{"compound": "bulk diffusion of Cu in Ru", "method": "DFT-PBEsol", "remark": "the same calculation in r2SCAN missed its lab check", "Cu_Ru–V_Ru pair migration barrier [eV]": 2.18}